Calculated properties

Within GGA-PBEsol, AlTlS2 (I-4m2) (remark: without LO-TO splitting) is found to have a highest zone-center phonon of 457 cm-1. RbLaSnBr6 (P312) was studied in GGA-PBEsol (remark: without LO-TO splitting), where its highest zone-center phonon equals 166 cm-1.